Computed values

Within HSE06, the (-111) surface of C13H13AgN4O3S (P-1) (ending in H (out of C2H) over O (out of OH), half a plane of C2H2, H (out of OH), 2 C (out of C2H) and H, from the bulk band edges) is found to have an E_vac − E_CBM of 3.10 eV. Within r2SCAN+rVV10 with HSE06 band edges, Mg replacing Na in K3Na2SnP3 (Cmce, #64) (site 8d at 0.24 0 0, in the growth that favours it most) (remark: further charges may be stable) is found to have a ΔEf(q = +1) with the Fermi energy at the VBM of -0.72 eV. A (100) slab of Ti2NbBi (P4/mmm, #123) (top layer NbBi, then 2 Ti) was studied in r²SCAN, where its work function Φ equals 3.93 eV. C replacing Sn in Ta2RuPtSn2 (I-42d, #122) was studied in DD-RSH-CAM, where its (+/0) CTL above the VBM equals 0.37 eV, its (+/0) CTL below the CBM equals 0.90 eV, its (0/-) CTL above the VBM equals 1.00 eV and its (0/-) CTL below the CBM equals 0.27 eV. A (11-20) slab of ScZrIn (P6_3/mmc, #194) (top layer ScZrIn, then ScZrIn) was studied in r²SCAN, where its work function Φ equals 3.92 eV. A (111) slab of TaW (Fd-3m, #227) (top layer Ta, then W) was studied in r²SCAN, where its E_surf equals 3.44 J/m2. Within r²SCAN, a (111) slab of CsCl-type CoGa (top layer half a plane of Co, then Ga) is found to have an atom-projected moment m of the Co atoms closest to the surface of 1.85 μ_B. A (101) slab of SrCa4O5 (C2/m, #12) (top layer SrCa4O5, then SrCa4O5, from the bulk band edges) was studied in r²SCAN, where its E_vac − E_VBM equals 4.25 eV. Within r2SCAN+rVV10 with HSE06 band edges, S on W's site in WS2 (P-6m2) (site 2h at 1/3 2/3 0.32) (remark: further charges may be stable) is found to have an unpaired-electron count n_unp at a net charge of 0 of 0.00, an unpaired-electron count n_unp at a net charge of -1 of 1 and an unpaired-electron count n_unp at a net charge of -2 of 0.00. Within r2SCAN+rVV10, a random alloy of Pb0.889Mg0.111Se (Fm-3m) is found to have a mixing energy per atom (ΔE_mix) of 19.9 meV per atom, an interaction parameter Ω of 0.404 eV per shared site, a calculated density of 7.86 g cm⁻³ and an excess volume relative to Vegard's law of 0.7 %. A (100) slab of Sc2ZrMoO8 (Cmmm, #65) (top layer O, then O, from the bulk band edges) was studied in HSE06, where its E_vac − E_VBM equals 8.17 eV. Within r2SCAN+rVV10 with HSE06 band edges, P on S's site in 1T-TiS2 (P-3m1) (in the growth that favours it most) (remark: further charges may be stable) is found to have a ΔEf(q = +1) with the Fermi energy at the VBM of 1.68 eV and a ΔEf(q = -1) with the Fermi energy at the VBM of 1.74 eV. Within r2SCAN with HSE06 band edges, P vacancy in CdP2 (Pna21) (site 4a at 0.01 0.73 0.15) is found to have a (2-/3-) CTL above the VBM of 2.05 eV and a (2-/3-) CTL below the CBM of 0.06 eV. A (110) slab of Yb2MgS4 thiospinel (top layer YbS2, then YbMgS2, from the bulk band edges) was studied in r²SCAN, where its E_vac − E_CBM equals 5.06 eV. A random alloy of P0.25Ga0.75N (P6_3mc, #186) was studied in r²SCAN (remark: The cell didn't keep the structure that is given, since its atoms moved up to 1.6 Å from their sites, so its values are those of a distorted form), where its average volume per atom equals 11.6 Å³/atom. Within RPA+ on r2SCAN's orbitals, migration of the S_As–V_As pair in AlAs (2+ charge state) (remark: The guest and the vacancy have formal charges of one sign, so they may repel, and be kept together only by the definition; this method missed its lab check) is found to have a three-dimensional diffusion barrier of 2.43 eV.